Calculated properties

orthorhombic AlSnCu (Fmmm, no. 69) by LDA → lowest zone-centre optic mode frequency (negative when imaginary) 81.63 cm⁻¹
α-MgCl2 (R-3m), at 2 GPa by BLYP+D3(BJ) → lowest zone-centre optic mode frequency (negative when imaginary) 175.5 cm⁻¹